a Te2O5(001)/LaCrO3(110) junction was studied in r²SCAN+rVV10, where its work of separation equals 2.05 J/m² and its shortest distance across equals 1.94 Å.